DFT results

Crystal & Symmetry & Method & Remark & Energy of mixing from GaSb and GaAs in the F-43m structure [meV/atom] \\
\hline
CuAu-ordered Ga2SbAs & P-4m2 & BLYP & doubtful: it includes the strain energy of another functional's geometry & 29.59 \\